DFT results

α-quartz silicon(IV) oxide, S-C pair (SO–CO), C1 geometry, q = 0; HSE06 at r2SCAN's lattice; bond length C-S (at the defect) 1.772 Å